Calculated properties

## Fe2PtAu3Ir2 [Pmmm, no. 47]
MACE-MPA-0 (machine-learned potential) results
remark: without LO-TO splitting
highest phonon wavenumber at q = 0 (without LO–TO splitting): 174 cm^-1